We ran vdW-DF-C09 on a (100)-oriented surface of CuPt$_2$Co (No. 139) (7.6-Å-thick slab) and found that its net magnetic moment μ is 0.66 Bohr magnetons per atom.

We ran GGA-PBEsol on a (010)-oriented surface of Sc$_5$YP$_6$ (No. 12) (16.9-Å-thick slab) and found that its surface energy is 1.72 J m-2.